Computed values

Sr2TiSnO6 in Amm2 was studied in r2SCAN (remark: doubtful: it includes the strain energy of another functional's geometry), where its enthalpy of formation equals -3.0 eV atom⁻¹.
Pd6GeSi2 in P-6 (+3% equibiaxial strain in (0001), other strain components zero) was studied in PBEsol, where its energy relative to the unstrained structure equals 30.67 meV atom⁻¹ and its mean in-plane stress (negative in compression) equals 10.30 GPa.
Within PBE, Ni3MgO4 in Pm-3n is found to have a DOS within ~0.4 eV of EF of 0.334 states/eV per atom, a Hill shear modulus of 72.32 GPa, a VRH-averaged elastic modulus E of 192.9 GPa, an elastic constant C11 of 358.1 GPa, an elastic constant C12 of 111.5 GPa and an elastic constant C44 of 49.83 GPa.
Within rev-vdW-DF2, Mo4SeTe7 in P3m1 (+1% biaxial strain in the (0001) plane) is found to have a (0001) out-of-plane strain of -0.519 %.
Within r2SCAN, Cs3Sr in Pm-3m is found to have an elastic constant C44 of 2.39 GPa and a Poisson's ratio νH in the Hill approximation of 0.323.
ordered Hf0.5Zr0.5SiO4 in Amm2 (at a pressure of 6 GPa) was studied in LDA, where its theoretical minimum direct band gap equals 2.688 eV.
Within PET-OMat-S (machine-learned potential), MnRhNiSn in F-43m is found to have an average volume per atom of 15 Å3/atom.
YScGaN3 in P3m1 was studied in PBE, where its elastic constant C33 equals 359.1 GPa and its elastic constant C44 equals 67.49 GPa.
Within r2SCAN, Y3Ga2Al3N8 in Pm is found to have an electron effective mass of 0.27 mₑ.
Within PBEsol, ordered Cd0.75Zn0.25S in P-43m is found to have a bulk modulus B of 65 GPa.
LiVO2 in R-3m (uniaxially strained by -1% along [0001]) was studied in PBEsol, where its average volume per atom equals 8 Å3/atom.
SnZnSe2 in P-6m2 was studied in rev-vdW-DF2, where its average volume per atom equals 31 Å3/atom.